Simulation summary

| Formula | Space group | Case | Functional | Result |
|---|---|---|---|---|
| Y$_2$ZnNiSe$_5$ | Cmc2$_1$ | - | r²SCAN+rVV10 | density 5.78 g/cm³; energy above competing phases 106 meV/atom; cohesive energy 4.57 eV/atom |
| BaYAgTe$_3$ | Cmcm | - | r²SCAN+rVV10 | density 6.19 g/cm³; energy above competing phases -32 meV/atom; cohesive energy 4.37 eV/atom |
| AgInSn$_2$SiN$_4$ | P2$_1$/c | - | r²SCAN+rVV10 | density 6.46 g/cm³; cohesive energy 4.31 eV/atom |
| BaFe$_4$O$_4$(AsO$_4$)$_2$ | R3m | - | r²SCAN+U | density 4.72 g/cm³; energy above competing phases 71 meV/atom |
| Mg$_2$SnPBr$_3$ | P2$_1$/m | - | r²SCAN+rVV10 | density 3.78 g/cm³; energy above competing phases 95 meV/atom; cohesive energy 3.28 eV/atom |
| LiV$_3$Te$_4$ | P6$_3$/mmc | - | r²SCAN+rVV10 | density 6.20 g/cm³; energy above competing phases 10 meV/atom; cohesive energy 4.01 eV/atom; states at Fermi level 0.39 per eV per atom |
| SnMo$_2$O$_6$ | P2$_1$/c | - | r²SCAN | density 6.60 g/cm³; energy above competing phases 14 meV/atom; cohesive energy 5.52 eV/atom; states at Fermi level 0.13 per eV per atom |
| SrTa$_2$S$_6$ | P2$_1$/c | non-spin-polarized | r²SCAN | density 4.95 g/cm³; cohesive energy 5.34 eV/atom |
| CuPdO2 | Pmmm | - | r²SCAN | density 7.19 g/cm³; cohesive energy 4.08 eV/atom; states at Fermi level 0.281 per eV per atom |
| NaNdF4 | P3 | - | r²SCAN0 | density 5.17 g/cm³; energy above competing phases -16 meV/atom |
| MgAuInSe$_2$ | P3m1 | - | r²SCAN+rVV10 | density 5.72 g/cm³; energy above competing phases 178 meV/atom; cohesive energy 3.42 eV/atom |
| NbV$_2$O$_6$ | P2$_1$ | - | r²SCAN+U | density 5.06 g/cm³; energy above competing phases 7 meV/atom |
| CrRhSn$_2$ | P4/mmm | - | r²SCAN | density 8.93 g/cm³; energy above competing phases 247 meV/atom; cohesive energy 3.92 eV/atom; states at Fermi level 0.66 per eV per atom |
| Mo3Fe3CH2 | Fd-3m | - | r²SCAN | density 8.53 g/cm³; energy above competing phases 119 meV/atom; cohesive energy 4.77 eV/atom; states at Fermi level 0.51 per eV per atom |
| CdIn$_2$GeAs$_4$ | I$\bar{4}$2m | - | r²SCAN+rVV10 | density 5.59 g/cm³; energy above competing phases 6 meV/atom; cohesive energy 3.11 eV/atom |
| TiPtCu2 | I4/mmm | - | r²SCAN | density 11.32 g/cm³; energy above competing phases 112 meV/atom; cohesive energy 4.94 eV/atom; states at Fermi level 0.65 per eV per atom |
| Lu$_2$MoFe$_3$ | R$\bar{3}$m | - | GGA-PBEsol | density 11.10 g/cm³; energy above competing phases 27 meV/atom; states at Fermi level 0.84 per eV per atom |
| Pt$_3$InAs$_5$ | P2$_1$/c | - | r²SCAN+rVV10 | density 10.62 g/cm³; energy above competing phases 82 meV/atom; cohesive energy 4.55 eV/atom; states at Fermi level 0.12 per eV per atom |
| GeSbBr$_8$ | P$\bar{1}$ | - | r²SCAN+rVV10 | density 3.97 g/cm³; energy above competing phases 28 meV/atom; cohesive energy 2.44 eV/atom |
| Zn4BeO5 | P21/c | - | r²SCAN | density 5.27 g/cm³; energy above competing phases 55 meV/atom; cohesive energy 4.24 eV/atom |
| LaWO$_5$ | P$\bar{1}$ | - | r²SCAN+rVV10 | density 7.31 g/cm³; energy above competing phases 105 meV/atom; cohesive energy 6.60 eV/atom |
| NbWCo2 | R3m | - | r²SCAN | density 12.12 g/cm³; energy above competing phases 74 meV/atom; cohesive energy 5.96 eV/atom; states at Fermi level 0.80 per eV per atom |
| BaTi$_2$Se$_5$ | I4/mmm | - | r²SCAN | density 4.56 g/cm³; energy above competing phases 311 meV/atom; cohesive energy 4.29 eV/atom; states at Fermi level 0.37 per eV per atom |
| FeHfTe$_2$ | P3m1 | - | r²SCAN | density 7.30 g/cm³; energy above competing phases 208 meV/atom; cohesive energy 4.43 eV/atom; states at Fermi level 0.33 per eV per atom |